Computed values

SnAg2Se2S (Cmc2_1, orthorhombic) was studied in HSE, where its complexity factor of the holes in HSE06 equals 1.8, its hole mass in HSE06, in the lightest direction equals 1.07 mₑ, its hole mass in HSE06, in the heaviest direction equals 1.85 mₑ, its least vertical distance from the holes' band to the next, near its edge, in HSE06 equals 0.08 eV, its assured complexity factor of the holes in HSE06 equals 1.3 and its assured density-of-states mass of the holes in HSE06 equals 1.36 mₑ.

In experiments on Ta (bcc, Im-3m), the mean surface energy is 2.9 J/m² (best value, extrapolated to 0 K). Within r²SCAN, the (11-20) surface of Ta (P63/mmc) is found to have a surface energy of 2.64 J/m2.

Zn3Au2Ba (C2/m, monoclinic) was studied in r²SCAN, where its volume equals 21.8 Å³/atom.

Within r2SCAN+rVV10, Mg2GeO4 (Fd-3m, cubic) is found to have an energy of formation of -2.63 eV/atom.

Pb2As2Te5 (P-3m1, trigonal) was studied in r2SCAN+rVV10, where its net moment equals 0.00 μB/atom.

A (0001) slab of Al2PrSi2 (P-3m1, trigonal) was studied in r²SCAN, where its work function equals 4.34 eV.

A (10-2) slab of ReW3Ta6 (P2_1/m, monoclinic) was studied in r²SCAN, where its surface energy equals 3.01 J/m2.

SnTi7Zn8N16 (P1, triclinic) was studied in r2SCANh, where its calculated band gap with spin-orbit coupling equals 3.58 eV, its density equals 5.15 g/cm³ and its energy above competing phases equals 5 meV/atom.